Computed values

With DD-PBE0 on HSE06 geometries, we obtain for a N substitutional on O next to a Ca substitutional on Y (NO–CaY) in bixbyite Y2O3 (charge -1, spin 1/2, on the Y site with 6 O at a mean 2.28 Å, about C1 symmetry, nucleus: O with 3 Y at 2.21 to 2.29 Å and 1 Ca at 2.38 Å, 3.1 Å from the atom with the most spin) an a_iso(¹⁷O) of -2.40 MHz, an axial component of the ¹⁷O hyperfine tensor, (A∥ − A_iso)/2 of -2.00 MHz, a ¹⁷O quadrupole coupling constant of -0.97 MHz and a Voronoi spin population of the atom of 0.010 electrons.

With ωB97M-V/C-PCM//B3LYP-D4, we obtain for the B(NH2)2–NHB(NH2)2 cluster model of boron nitride with its B–N bond cleaved by HF plus H3O⁺ in aqueous solution (reactants plus 3 explicit H2O, preformed etchant complex conc. 1 M, associative mechanism) (remark: this method missed its lab check; in ωB97M-V/SMD it lies below a neighboring minimum, so is no barrier from that side) a free energy of the H-transfer transition state TS3 relative to the isolated reactants at 25 °C of -61.1 kJ mol⁻¹ and a relative Gibbs energy of TS4 (hydrogen transfer, 25 °C, separated reactants taken as zero) of -64.0 kJ mol⁻¹.

With r2SCAN+rVV10, we obtain for an unsupported 8-cation-layer HfO2 (112) slab cleaved from the tetragonal P42/nmc phase (indices for (a, b, c) = (3.6, 3.6, 5.2) Å, 2 H2O(ads) per 36 Å² on each side) (remark: not checked against measurements; it may have no barrier to the lower form; only metastable) a cation layer 1–2 spacing change vs. bulk (layer 1 at surface, avg. of both sides) of -5.8 %, a cation layer 2–3 spacing change vs. bulk (layer 1 at surface, avg. of both sides) of 4.2 %, a cation layer 3–4 spacing change vs. bulk (layer 1 at surface, avg. of both sides) of -0.6 % and a cation layer 4–5 spacing change vs. bulk (layer 1 at surface, avg. of both sides) of 0.8 %.

With r2SCAN-D4/SMD//B3LYP-D4, we obtain for the aqueous cleavage of the Si-Ge bond of Si(GeH3)2(OH)-GeH3 (a cluster model of SiGe) by NH2O⁻ (3 further explicit waters, etchant at 1 mol/L, associative path) (remark: this method missed its lab check; ωB97M-V's barriers for Ge and SiGe are far above those from measured etch rates) a maximum Gibbs energy rise from the reactants or any minimum to a later transition state at 25 °C of 40.1 kJ mol⁻¹ and a per-bond log10 TST rate (rate in s⁻¹) for 1 M etchant at T = 25 °C of 5.8.

With rev-vdW-DF2, we obtain for the bond-breaking step CH3CH2I* → CH2CH2I* + H* on oxygen-precovered molybdenum (110), 10.7 O nm⁻² (periodic surface cell of 1.12 square nanometres) (remark: this method missed its lab check on clean surfaces' barriers; the layer rearranges into a higher form than its reference, and a lower one may exist; the layer rearranges into a lower form than its reference; the layer has a lower arrangement that the search missed; the barrier may be too high, as the path starts above the reactants' lowest state; further bonds break past the saddle) an activation barrier for the back reaction starting from separately adsorbed products of 0.82 eV.

With optB88-vdW on rev-vdW-DF2 geometries, we obtain for an ordered monolayer of the phosphonic acid C8H19O3P (R-PO(OH)2 → RPO3H* + ½ H2, R = octyl) on adsorbate-free Cu(110) surface (areal density 3.19 nm⁻², 2-molecule supercell) (remark: not checked against measurements; noisy by about 0.05 eV) a WF of the uncoated surface of 4.76 eV.

With r2SCAN+rVV10, we obtain for the reaction Si-Si + HCl → Si-Cl + H-Si of one molecule with one Si-Si bond in amorphous silicon nitride with excess silicon and 13 at.% incorporated H (SiN:H, simulated as Si52N56H16) (saddle point, typical Si–Si bond of 2.28 Å (attacked Si: 2 N, 2 Si, leaving Si: 2 N, 2 Si at 86°, 102°, 119° to the bond)) (remark: the glass is a bond-switching model; other bonds change too; the highest of 2 saddles; the attacked bond doesn't fully break) an imag. freq. (rest of host fixed) of 730 1/cm, a separation between the attacked Si and the departing Si of 2.24 angstrom, a Si(attacked)–Cl(molecule) distance of 3.35 angstrom, an interatomic distance between the reacting molecule's Cl and the migrating H of 1.75 angstrom and a distance of the transferred hydrogen atom from the leaving silicon atom of 1.85 angstrom.

Calculations on the gas-phase ligand exchange Ir(hfac)(CO)2 + BH3 → IrH(CO)2 + BH2OC(CF3)(CHC(CF3)(O)) (hfac: hexafluoroacetylacetonate) with ωB97M-V//ωB97X-D3(BJ) (remark: not checked against measurements) yield a ΔH_TS (298 K, singlet, step 1 of 2, vs. separated reactants) of -0.5 kJ mol⁻¹.

Calculations on WCl6 adsorbed on Si(100)-(2×1), with one OH and one H on each dimer, and every OH on the same side of the row (coverage 0.85 per nm², reacted: WHCl6 (with H from the surface, on Si)) with r2SCAN+rVV10 (remark: not checked against measurements; the surface is metastable, as it has a lower form; other products may be lower) yield an energy change on reactive adsorption of the gas-phase molecule (negative if exothermic) of -1.28 eV.

With rev-vdW-DF2, we obtain for adsorbed RhCl(CO) on RhAl(110) (mixed Al/Rh termination, Cl precoverage 4.0 nm⁻²) (periodic surface cell of 1.01 square nanometres) (remark: the layer rearranges into a higher form than its reference, and a lower one may exist) a smallest bond length between Rh of the adsorbate and Al of the surface of 2.39 angstrom, a nearest-neighbor distance from adsorbate Rh to surface Rh of 2.73 angstrom, a smallest bond length between C of the adsorbate and Rh of the surface of 2.10 angstrom, a smallest bond length between Cl of the adsorbate and Rh of the surface of 2.58 angstrom, a Rh–C bond length in the adsorbate of 1.95 angstrom and a C–O bond length in the adsorbate of 1.18 angstrom.

With PBE0-D3(BJ) on r2SCAN+rVV10 geometries, we obtain for the reaction In-O + HF → In-F + H-O of one molecule with one In-O bond in amorphous phase of InGaZnO4 (at one 2.1 Å bond picked for a low product, with the attacked In bonded to 5 O, and the leaving O to 2 In and 2 Zn at angles of 101°, 119° and 128° to the bond) (remark: a learned potential made the glass; the molecule falls apart with no barrier; the attacked bond doesn't fully break) a calculated cell bandgap at the Γ point after the reaction of 3.33 eV.

With r2SCAN on r2SCAN+rVV10 geometries, we obtain for 2H-MoS2:Sb (P63/mmc, [Sb] = 3.7×10²⁰ cm⁻³, 1% of S sites) (bulk layered host at its undoped r2SCAN+rVV10 lattice constants, regularly spaced neutral dopants, without spin-orbit effects) (remark: not checked against measurements) a host-core-aligned shift of the valence band maximum (VBM) with doping of 0.040 eV, a band-unfolding weight of the VBM state of 97 %, a Sb character of the VBM of 1.7 %, a ΔE_CBM (doped minus undoped, host cores aligned) of 0.004 eV, an unfolded spectral weight of the conduction band minimum of 98 % and a fraction of the conduction band edge state on antimony of 0.3 %.

With harmonic transition-state theory on rev-vdW-DF2, we obtain for the reaction HI* → H* + I* on Si-terminated tetragonal WSi2(112) precovered with 4.8 Cl per nm² (1.24 nm² cell) (remark: this method missed its lab check on clean surfaces' barriers; the surface itself rearranges; the layer rearranges into a higher form than its reference, and a lower one may exist) a base-10 logarithm of the per-site reverse rate constant in s⁻¹ at 300 °C and unit coverages of 2.6.

Calculations on vacancy-mediated Pd diffusion in HfN (space group Fm-3m) (replacing hafnium, with a hafnium-site vacancy as its partner) with PBEsol on r2SCAN geometries (remark: not checked against measurements) yield a solute–vacancy binding energy (positive = attractive) of 0.09 eV.

Calculations on In_P point defect in unsupported 1L black phosphorus with r2SCAN+rVV10 + spin-orbit coupling (remark: such values missed their lab check) yield an acceptor ionization energy (-/0) of 1.22 eV, a trap depth E_c − E_t (-/0) of -0.19 eV and an absolute (0/-1) transition level (vacuum level = 0) of -3.98 eV.

With PBEsol ΔSCF on r2SCAN+rVV10 geometries, we obtain for a Cl atom (bonded to B; one of 2 alike) of intact adsorbed BCl3 on clean Ge(100)-p(2×2) surface with asymmetric dimers (at a coverage of 0.78/nm²) (remark: not checked against measurements; partly dissociated, with a bond stretched by over 18%; at best metastable, as a reacted form is lower) a ΔBE(Cl 2p3/2) vs. Cl bonded to B in BCl3(g) of -2.99 eV.